Compound & Symmetry & Method & Modulus of elasticity in shear (isotropic) [GPa] & Orientation-averaged Young's modulus [GPa] & ν_iso & c11 [GPa] & c12 [GPa] & c13 [GPa] \\
\hline
ZnWO4 & P2/c & revTPSS & 54.9 & 147 & 0.341 & 230 & 112 & 121 \\